crystal  symmetry  functional  DOS(EF) [per eV per atom]
Sc4PdInAl2  R-3m  r2SCAN  0.50